With r²SCAN+SOC, we obtain for the Hf_Ta defect in orthorhombic tantalum niobium germanide (TaNb2Ge6) in C222, No. 21 (1 out of 4) (remark: doubtful: it includes the strain energy of another functional's geometry) an energy of substitution of -0.73 eV.

With hybrid DFT (HSE06), we obtain for the Zn_Bi defect (site 2 of 2) in rhombohedral BiBaO3 (1 out of 6) (remark: doubtful: the cell isn't fully relaxed) an energy of substitution of 0.27 eV.

Calculations on the Si_O defect (6-fold site) in hexagonal La2O3 in P-3m1, No. 164 (1 out of 18) with BLYP (remark: doubtful: it includes the strain energy of another functional's geometry) yield an energy of substitution of 8.39 eV.

Calculations on the P_Se defect (3-fold site) in monoclinic lanthanum copper selenide (LaCuSe2) in P21/c, No. 14 (1 out of 16) with PET-OMat-S (machine-learned potential) yield an energy of substitution of 1.22 eV.

With PET-MAD-S 1.6 (machine-learned potential), we obtain for the In_Au defect in rhombohedral niobium gold nitride (Nb3AuN) in R-3m, No. 166 (1 out of 7) an energy of substitution of -0.08 eV.

With rMS-RPBEl, we obtain for the Re_Pb defect in orthorhombic PbO (1 out of 16) (remark: doubtful: it includes the strain energy of another functional's geometry) an energy of substitution of 2.90 eV.

Calculations on the Pt_Fe defect in hexagonal BaFe2Al9 intermetallic in P6/mmm, No. 191 (1 out of 4) with LAK (remark: doubtful: it includes the strain energy of another functional's geometry) yield an energy of substitution of -3.00 eV.

With PET-OMat-S (machine-learned potential), we obtain for the Sc_Zr defect in monoclinic zirconium tin sulfide (ZrSnS4) in P21, No. 4 (1 out of 4) an energy of substitution of 0.48 eV.

Calculations on the Pb_Al defect in 211 MAX phase AlTa2C (1 out of 8) with hybrid DFT (HSE06) yield an energy of substitution of 1.88 eV.

With SevenNet-l3i5 (machine-learned potential), we obtain for the As_Ge defect (4-fold site) in tetragonal zirconium copper germanide (ZrCuGe2) in P4/nmm, No. 129 (1 out of 16) an energy of substitution of -0.44 eV.

Calculations on the B_Si defect (site 1 of 4) in orthorhombic Ge2Si2C in Imm2, No. 44 (1 out of 20) with PET-OMAD-S (machine-learned potential) yield an energy of substitution of -0.40 eV.

With DFT (r2SCAN), we obtain for the Al_Hg defect (site 3 of 4) in triclinic Hg4Mg2Se3Te3 in P1, No. 1 (1 out of 12) an energy of substitution of -0.72 eV.

With rVV10, we obtain for the N_S defect (site 3 of 3) in monoclinic WTa2S5Se in Cm, No. 8 (1 out of 20) an energy of substitution of 1.44 eV.

With DFT (LDA), we obtain for the Mn_Ta defect in L12 Ir3Ta (1 out of 8) (remark: doubtful: it includes the strain energy of another functional's geometry) an energy of substitution of 2.92 eV.

Calculations on Ta substituting for Hf in HfZrTi2N4 in R-3m (1 in 4) with hybrid DFT (HSE06) (remark: doubtful: it includes the strain energy of another functional's geometry) yield an energy of substitution of 1.50 eV.

Calculations on the F_S defect (site 1 of 3) in monoclinic strontium hafnium sulfide (Sr2Hf3S8) in C2/m, No. 12 (1 out of 16) with PET-MAD-S 1.6 (machine-learned potential) yield an energy of substitution of -1.81 eV.